Cd2FeGeO5 (space group P4/nmm) | DFT-r2SCAN | largest on-site spin moment: 3.700 μ_B
zinc manganite (ZnMn₂O₄) (space group No. 74), under biaxial strain of +1% in the (001) plane, other dimensions fixed | DFT (LDA) | largest on-site spin moment: 4.511 μ_B